Calculated properties

orthorhombic RuB2, neutral B interstitial (B_i), supercell size: 24 atoms by r2SCAN meta-GGA -> density of states within about 0.4 eV of the Fermi energy 0.258 states/eV per atom
rhombohedral Cu1 Ga1 Te2 (#166), Ag substituting for Cu (Ag_Cu), 1 out of 7 by r2SCAN meta-GGA -> density of states within about 0.4 eV of the Fermi energy 0.514 states/eV per atom
Al8C3Si3 (P-1), neutral Al vacancy (site 1 of 4), 28-atom cell by GGA-PBEsol -> density of states within about 0.4 eV of the Fermi energy 0.217 states/eV per atom
Sr3CrN3 (P63/m), Cu substituting for Cr, 1 in 4 by AM05 -> density of states within about 0.4 eV of the Fermi energy 0.228 states/eV per atom, spin polarization near E_F 1.67 %, net μ_spin per cell 0.938 μ_B, max. atomic spin moment m_s 0.124 μ_B
orthorhombic ordered Hf0.25Ti0.75N (#65), +1% biaxial strain in the (001) plane ({110} of the parent cubic lattice) by GGA-PBEsol -> density of states within about 0.4 eV of the Fermi energy 0.414 states/eV per atom
hexagonal N3 Nb2 Ta1 (#187), neutral vacancy on the Ta sublattice (V_Ta), supercell size: 24 atoms by GGA-PBE -> density of states within about 0.4 eV of the Fermi energy 0.273 states/eV per atom
trigonal Cu6 S1 Se3 Te2 (#156) by PBE+D3(BJ) -> density of states within about 0.4 eV of the Fermi energy 0.338 states/eV per atom
monoclinic Pt1 Se2 Te2 Ti1 (#6) by DFT-LDA -> density of states within about 0.4 eV of the Fermi energy 0.299 states/eV per atom
alpha-ZrSi (Pnma) by GGA-PBEsol -> density of states within about 0.4 eV of the Fermi energy 0.308 states/eV per atom
PbCdTe2 (R-3m), neutral Cd-on-Te antisite, 28-atom cell by GGA-PBEsol -> density of states within about 0.4 eV of the Fermi energy 0.256 states/eV per atom
orthorhombic La1 Pt3 Si1 (#25), Ge substituting for Si (Ge_Si), 1 out of 6 by r2SCAN+D3(BJ) -> density of states within about 0.4 eV of the Fermi energy 0.484 states/eV per atom
orthorhombic Mo2 Re1 Se8 W1 (#25) by PBE+D3(BJ) -> density of states within about 0.4 eV of the Fermi energy 0.227 states/eV per atom
Nb2W3C2N3 (P3m1), O substituting for C (site 2 of 2), 1 in 8 by GGA-PBEsol -> density of states within about 0.4 eV of the Fermi energy 0.306 states/eV per atom
hexagonal Al1 Ti1 (#187), neutral vacancy on the Ti sublattice (V_Ti), supercell size: 36 atoms by GGA-PBEsol -> density of states within about 0.4 eV of the Fermi energy 1.034 states/eV per atom
WC-type NbN (P-6m2), neutral O interstitial, 36-atom cell by PBE+rVV10L -> density of states within about 0.4 eV of the Fermi energy 0.105 states/eV per atom
monoclinic Bi2 P2 Te3 (#12) by GGA-PBEsol -> density of states within about 0.4 eV of the Fermi energy 0.328 states/eV per atom
rhombohedral Bi1 O3 Ru1 (#161) by GGA-PBE (remark: doubtful) -> density of states within about 0.4 eV of the Fermi energy 0.623 states/eV per atom
rhombohedral ordered Sn0.125Ge0.625Si0.25 (#160) by GGA-PBE -> density of states within about 0.4 eV of the Fermi energy 0.053 states/eV per atom
Hf6CN3 (Pm), Zr substituting for Hf (site 1 of 6), 16.7% Zr by RPBE -> density of states within about 0.4 eV of the Fermi energy 0.451 states/eV per atom
CuPt-ordered GaAs0.5Sb0.5, Sn substituting for Sb (Sn_Sb), x_Sn = 14.3% by GGA-PBE -> density of states within about 0.4 eV of the Fermi energy 0.141 states/eV per atom
triclinic Ge1 Se8 Si1 Sn2 (#2) by r2SCAN meta-GGA -> density of states within about 0.4 eV of the Fermi energy 0.208 states/eV per atom
orthorhombic Au4 In3 Sn1 (#25), Ag substituting for Au (Ag_Au) (next to 2 Au, 3 In and 4 Sn), x_Ag = 6.25% by PW91 -> density of states within about 0.4 eV of the Fermi energy 0.344 states/eV per atom
B1 TaC by PW91 -> density of states within about 0.4 eV of the Fermi energy 0.319 states/eV per atom
orthorhombic Ag1 Cu2 Sn1 (#31) by GGA-PBEsol -> density of states within about 0.4 eV of the Fermi energy 0.265 states/eV per atom
monoclinic Pt2 S2 Se1 Te1 (#6) by r2SCAN+rVV10 -> density of states within about 0.4 eV of the Fermi energy 0.230 states/eV per atom
monoclinic Ge3 Ta1 Ti2 (#13) by BLYP -> density of states within about 0.4 eV of the Fermi energy 0.634 states/eV per atom
trigonal Co2 Ni1 Si6 (#164), In substituting for Si (In_Si) (next to 1 Co and 3 Ni), x_In = 16.7% by GGA-PBE -> density of states within about 0.4 eV of the Fermi energy 0.325 states/eV per atom
D019 Mg3Sn, neutral vacancy on the Sn sublattice (V_Sn), supercell size: 24 atoms by r2SCAN meta-GGA -> density of states within about 0.4 eV of the Fermi energy 0.391 states/eV per atom
cubic ordered Hf0.25Zr0.75C (#221), neutral vacancy on the C sublattice (V_C) (next to 2 Hf and 4 Zr), supercell size: 32 atoms by r2SCAN meta-GGA -> density of states within about 0.4 eV of the Fermi energy 0.188 states/eV per atom
LiPdGa2 (Fm-3m) by r2SCAN meta-GGA -> density of states within about 0.4 eV of the Fermi energy 0.221 states/eV per atom
ZrTi3Si8 (Cm), Nb substituting for Ti (site 2 of 2), 1 in 6 by PW91 -> density of states within about 0.4 eV of the Fermi energy 0.305 states/eV per atom
trigonal Co6 Ge2 Si4 Zr1 (#156) by RPBE (remark: doubtful: the average over energy may be far from the value at the Fermi level itself, and can even change the other way) -> density of states within about 0.4 eV of the Fermi energy 0.618 states/eV per atom